Computed values

HSEsol gives CSe2 in P42/mnm (at 1 GPa) (remark: doubtful: it includes the strain energy of another functional's geometry) a relative enthalpy ΔH vs. the R3̄c polymorph of 11.78 meV per atom.